Computed values

* Pt3Se4Te2 (space group P3m1), I substituting for Te (site 1 of 2), 1 in 8: PET-OMat-S (machine-learned potential) (remark: doubtful: it includes the strain energy of another functional's geometry) energy of substitution 0.73 eV